Formula; Space group; System; Theory; Remark; Result
HfZr2Pt4Sb4; I-42m; -; PET-OMAD-S (machine-learned potential); -; bulk elastic modulus 114 GPa
Si2CGe; Pmc2_1; (100) biaxial strain, ε = -1%; PBEsol+SOC; -; average DOS within approximately ±0.2 eV of the Fermi level 0.068 states/eV per atom
Fe3Rh4Si; I4/mmm; -; HSE06; -; ΔHf -0.7 eV atom⁻¹
In3Al4P4As3; R3m; -; LDA; doubtful: it includes the strain energy of another functional's geometry; ΔHf -0.4 eV atom⁻¹
Pt7In; Fm-3m; same cell size and shape as Hg7In; LDA; -; average DOS within approximately ±0.2 eV of the Fermi level 2.572 states/eV per atom
C18H12Br4; P-1; -; GLLB-SC; -; computed lowest direct bandgap 2.343 eV
Sn5S6; R-3m; -; vdW-DF-cx; -; average DOS within approximately ±0.4 eV of the Fermi level 0.405 states/eV per atom
TlCdCrI6; P312; -; SevenNet-0 (machine-learned potential); -; lowest ω_opt(Γ) (< 0 if imaginary) 20.82 cm^-1